According to HSE06 on r2SCAN geometries, an In atom (bonded to 6 O; 3.58 Å from the defect) at interstitial H (charge -1; as a hydroxyl; nearest metals In at 2.5 Å, In at 2.6 Å, In at 2.8 Å, In at 2.9 Å and In at 3.3 Å) in non-crystalline In₂O₃ (remark: such values missed their lab check, which had only other elements; a learned potential made the glass; it may ionize in a larger cell; metals trap two of the electrons, and in HSE06 such forms are almost never as stable as charge +1) has an indium-115 quadrupolar coupling C_Q of 88 MHz.
At the LAK on r2SCAN geometries level, an In atom (bonded to 5 O at 2.09 to 2.21 Å) in indium zinc oxide (amorphous, 5 In per 1 Zn) (defect-free, quenched sample 6) (remark: such values missed their lab check, which had only other elements; a learned potential made the glass; the sign means little, as η is near 1) shows an indium-115 quadrupolar coupling C_Q of 154 MHz.
According to HSE06 on r2SCAN geometries, an In atom (with a share of the trapped electrons; neighbours O at 2.12, 2.13, 2.25, 2.28 and 2.37 Å; nearest metal In at 2.80 Å; 2.38 Å from the defect) at an O vacancy with one H 3.0 Å away (charge -1; as H on metal; the missing O was bonded to 2 In and 1 Zn; the metals nearest to the vacant site are In at 1.4 Å, In at 2.4 Å, Zn at 2.6 Å, Ga at 3.1 Å and In at 3.7 Å) in amorphous InGaZnO4 of low density (4.75 g/cm³) (remark: such values missed their lab check, which had only other elements; a learned potential made the glass; metals trap two of the electrons, and in HSE06 such forms are almost never as stable as charge +1) has an indium-115 quadrupolar coupling C_Q of 225 MHz and a η (EFG) of 0.59.
At the HSE06 on r2SCAN geometries level, an In atom (bonded to 4 O; 3.01 Å from the defect) at an O vacancy holding one H (charge +1; as H on metal; the missing O was bonded to 2 In and 2 Zn; nearest metals Zn at 2.2 Å, Zn at 2.3 Å, In at 2.3 Å, In at 2.6 Å and In at 3.0 Å) in indium zinc oxide (amorphous, 2 In per 1 Zn) (remark: such values missed their lab check, which had only other elements; a learned potential made the glass) shows an indium-115 quadrupolar coupling C_Q of -223 MHz.
According to LAK on r2SCAN geometries, an In atom (bonded to 4 O; to 5 O without the defect; 3.67 Å from the defect) at an O vacancy holding one H (charge -1; as H on metal; the missing O was bonded to 1 In and 2 Ga; nearest metals In at 1.8 Å, Ga at 1.8 Å, Ga at 2.4 Å, Ga at 3.2 Å and Ga at 3.3 Å) in a-InGaZnO (In:Ga:Zn = 1:4:1) (remark: such values missed their lab check, which had only other elements; a learned potential made the glass; metals trap two of the electrons, and in HSE06 such forms are almost never as stable as charge +1) has an indium-115 quadrupolar coupling C_Q of 370 MHz.
According to r2SCAN with semicore states, an In atom (bonded to 6 O at 2.13 to 2.29 Å) in amorphous In-Ga-Zn oxide (In:Ga:Zn = 2:3:1) (defect-free, quenched sample 6) (remark: such values missed their lab check, which had only other elements; a learned potential made the glass) has an indium-115 quadrupolar coupling C_Q of 109 MHz.
According to r²SCAN, an In atom (neighbours O at 2.04, 2.11, 2.16, 2.16, 2.25 and 2.36 Å; nearest metal In at 3.29 Å; 2.29 Å from the defect) at interstitial H (charge +1; as a hydroxyl; nearest metals In at 2.3 Å, In at 2.5 Å, In at 2.8 Å, In at 2.8 Å and In at 2.8 Å) in amorphous In-Ga oxide (In:Ga = 2:1) (remark: such values missed their lab check, which had only other elements; a learned potential made the glass; the sign means little, as η is near 1) has an indium-115 quadrupolar coupling C_Q of 294 MHz and a η (EFG) of 0.89.
According to LAK on r2SCAN geometries, an In atom (neighbours O at 2.08, 2.08, 2.13, 2.19 and 2.23 Å; nearest metal Ga at 3.00 Å; 2.73 Å from the defect) at interstitial H (charge +1; as a hydroxyl; nearest metals Ga at 2.3 Å, Ga at 2.5 Å, In at 2.7 Å, In at 2.8 Å and Ga at 3.3 Å) in indium gallium oxide (amorphous, 1 In per 1 Ga) (remark: such values missed their lab check, which had only other elements; a learned potential made the glass; includes a lasting rearrangement of the glass) has an indium-115 quadrupolar coupling C_Q of -216 MHz and a η (EFG) of 0.74.
At the r²SCAN level, an In atom (bonded to 5 O; to 6 O without the defect; 2.46 Å from the defect) at an O vacancy holding one H (charge +1; as H on metal; the missing O was bonded to 2 In, 1 Ga and 1 Zn; nearest metals Ga at 1.8 Å, Zn at 2.1 Å, In at 2.2 Å, In at 2.5 Å and In at 3.4 Å) in a-InGaZnO (In:Ga:Zn = 3:2:1) (remark: such values missed their lab check, which had only other elements; a learned potential made the glass) shows an indium-115 quadrupolar coupling C_Q of -223 MHz and a η (EFG) of 0.63.
According to LAK on r2SCAN geometries, an In atom (bonded to 6 O at 2.09 to 2.39 Å) in a-InGaZnO (In:Ga:Zn = 2:1:3) (defect-free, quenched sample 5) (remark: such values missed their lab check, which had only other elements; a learned potential made the glass) has an indium-115 quadrupolar coupling C_Q of -182 MHz.
At the LAK on r2SCAN geometries level, an In atom (bonded to 6 O and 1 H; to 6 O without the defect; 2.07 Å from the defect) at an O vacancy holding two H (charge 0; as two H on metals; the missing O was bonded to 1 In and 2 Zn; nearest metals Zn at 2.0 Å, In at 2.0 Å, Zn at 2.3 Å, In at 3.2 Å and Ga at 3.5 Å) in amorphous In-Ga-Zn oxide (In:Ga:Zn = 3:1:2) (remark: such values missed their lab check, which had only other elements; a learned potential made the glass) shows an indium-115 quadrupolar coupling C_Q of -278 MHz.
At the LAK on r2SCAN geometries level, an In atom (bonded to 5 O at 2.06 to 2.38 Å) in a-InGaZnO (In:Ga:Zn = 5:1:6) (defect-free, quenched sample 7) (remark: such values missed their lab check, which had only other elements; a learned potential made the glass; the sign means little, as η is near 1) shows an indium-115 quadrupolar coupling C_Q of -271 MHz.
According to HSE06 on r2SCAN geometries, an In atom (with a share of the trapped electrons; neighbours O at 2.25, 2.26, 2.29 and 2.61 Å; nearest metal Ga at 2.73 Å; 2.8 Å from the defect) at interstitial H (charge -1; as a hydroxyl; nearest metals Ga at 2.5 Å, Ga at 2.5 Å, Ga at 2.8 Å, In at 2.8 Å and In at 3.0 Å) in amorphous In-Ga-Zn oxide (In:Ga:Zn = 1:2:1) (remark: such values missed their lab check, which had only other elements; a learned potential made the glass; it may ionize in a larger cell; metals trap two of the electrons, and in HSE06 such forms are almost never as stable as charge +1; includes a lasting rearrangement of the glass) has an indium-115 quadrupolar coupling C_Q of -336 MHz and a η (EFG) of 0.75.
At the LAK on r2SCAN geometries level, an In atom (bonded to 6 O at 2.07 to 2.64 Å) in a-InGaZnO (In:Ga:Zn = 3:1:1) (defect-free, quenched sample 8) (remark: such values missed their lab check, which had only other elements; a learned potential made the glass) shows an indium-115 quadrupolar coupling C_Q of 212 MHz.
At the r²SCAN level, an In atom (bonded to 6 O; 3.80 Å from the defect) at an O vacancy (charge 0; the missing O was bonded to 2 In, 1 Ga and 1 Zn; nearest metals Zn at 1.7 Å, Ga at 1.7 Å, In at 2.4 Å, In at 2.4 Å and Ga at 3.3 Å) in amorphous In-Ga-Zn oxide (In:Ga:Zn = 4:1:1) (remark: such values missed their lab check, which had only other elements; a learned potential made the glass) shows an indium-115 quadrupolar coupling C_Q of -183 MHz and a η (EFG) of 0.07.
According to r²SCAN, an In atom (with a share of the trapped electrons; neighbours O at 2.09, 2.14, 2.15 and 2.23 Å; nearest metal Zn at 2.81 Å; 1.99 Å from the defect) at an O vacancy with one H 2.1 Å away (charge -1; as H on metal; the missing O was bonded to 2 In and 2 Zn; the metals nearest to the vacant site are Zn at 1.7 Å, In at 2.0 Å, Zn at 2.3 Å, In at 2.6 Å and Zn at 2.6 Å) in indium zinc oxide (amorphous, 1 In per 3 Zn) (remark: such values missed their lab check, which had only other elements; a learned potential made the glass; it may ionize in a larger cell; metals trap two of the electrons, and in HSE06 such forms are almost never as stable as charge +1) has an indium-115 quadrupolar coupling C_Q of 175 MHz and a η (EFG) of 0.40.
According to LAK on r2SCAN geometries, an In atom (bonded to 6 O; 3.48 Å from the defect) at an O vacancy (charge +2; the missing O was bonded to 2 In and 1 Ga; nearest metals Ga at 2.1 Å, In at 2.4 Å, In at 2.4 Å, Zn at 2.9 Å and In at 3.5 Å) in amorphous In-Ga-Zn oxide (In:Ga:Zn = 10:1:1) (remark: such values missed their lab check, which had only other elements; a learned potential made the glass) has an indium-115 quadrupolar coupling C_Q of -141 MHz.
At the LAK on r2SCAN geometries level, an In atom (bonded to 5 O at 2.05 to 2.30 Å) in indium gallium oxide (amorphous, 3 In per 1 Ga) (defect-free, quenched sample 5) (remark: such values missed their lab check, which had only other elements; a learned potential made the glass; the sign means little, as η is near 1) shows an indium-115 quadrupolar coupling C_Q of -299 MHz.